| Compound | Space group | System | Theory | Result | experiment |
|---|---|---|---|---|---|
| Sr2TiHfO6 | Amm2, no. 38 | biaxially strained by +1% in the (001) plane | PBE | longest Sr–X distance (X = first-shell neighbor) 3.110 Å; out-of-plane strain ε⊥ for the (001) orientation -0.725 % | - |
| NiSb2 | Pnnm, no. 58 | biaxially strained by +0.8% in the (010) plane | r2SCAN | longest Sb–X distance (X = first-shell neighbor) 2.895 Å; out-of-plane strain ε⊥ for the (010) orientation -0.387 % | - |
| InS | P6_3/mmc, no. 194 | - | HSE06 | theoretical minimum vertical band gap 1.471 eV | InS (β, orthorhombic): smallest direct gap = 2.58 eV |
| SnSi3C4 | P3m1, no. 156 | - | PBE | cell volume per atom 12 A^3/atom | - |
| ZrMoN2 | P-6m2, no. 187 | biaxially strained by +0.5% in the (0001) plane | PET-OMAD-S (machine-learned potential) | lowest zone-centre optic mode frequency (negative when imaginary) 146.2 1/cm | - |
| LaZn | Pm-3m, no. 221 | - | r2SCAN | bulk modulus 49 GPa | - |
| portlandite CaH2O2 | - | biaxially strained by +1.5% in the (0001) plane | rSCAN | directional harmonic mean hole mass ⟨1/mh*⟩⁻¹ 1.331 m0 | - |
| wurtzite ZnTe | P6_3mc, no. 186 | -1% axial strain in the [0001] direction | PET-OMat-S+D3(BJ) (machine-learned potential) | lowest zone-centre optic mode frequency (negative when imaginary) 29.19 1/cm | - |
| Eu3Sb5O12 | I-43m, no. 217 | - | r2SCAN0 | maximum local spin moment 5.909 Bohr magnetons | - |
| IrO2 | P4_2/mnm, no. 136 | - | PBEsol | DOS near EF (about ±0.2 eV) 0.477 states/eV per atom | - |
| rhombohedral KNbO3 | R3m, no. 160 | biaxially strained by +1% in the (0001) plane | PBE | E_strained − E_unstrained 1.836 meV/atom; mean in-plane stress σ∥ (positive = tensile) 2.309 GPa | - |
| FeNiO3 | R-3 | +2% biaxial strain in the (10-10) plane | PBE | cell volume per atom 10 A^3/atom | - |
| TaVO5 | Pm | at 20 GPa | r2SCAN | directional harmonic mean hole mass ⟨1/mh*⟩⁻¹ 1.783 m0 | - |
| Y3AlO6 | Cm, no. 8 | - | MACE-MPA-0+D3(BJ) (machine-learned potential) | lowest zone-centre optic mode frequency (negative when imaginary) 81.02 1/cm | - |
| GaInAsSb | R3m, no. 160 | - | revPBE | lowest zone-centre optic mode frequency (negative when imaginary) 45.15 1/cm | - |
| Zr2TiPtSi4 | Pm, no. 6 | biaxially strained by -2% in the (001) plane | LAK | DOS near EF (about ±0.2 eV) 0.421 states/eV per atom | - |